the short-circuited TiB₂/wz-AlN/TiB₂ heterostructure (B-terminated electrodes, all layers (0001)-oriented) (8-cation-layer film, TiB₂ electrodes (AlB₂ structure) strained to the film's lattice, monodomain, sharp interfaces) was studied in PBEsol in Quantum ESPRESSO on r2SCAN+rVV10 geometries (remark: not checked against measurements), where its internal electric field along the film normal (positive along the polarization) equals 6.8 MV/cm.
Within r2SCAN+rVV10, a short-circuited RuO₂(101)/ZnO(0001)/RuO₂(101) capacitor with a wurtzite film and O-terminated electrodes (8 cation planes thick, rutile RuO2 strained to fit the film, abrupt single-domain model) (remark: not checked against measurements; carriers spilled into the film in r2SCAN+rVV10, so barriers and fields reflect a pinned band edge, not the interface) is found to have an internal electric field along the film normal (positive along the polarization) of -7.2 MV/cm.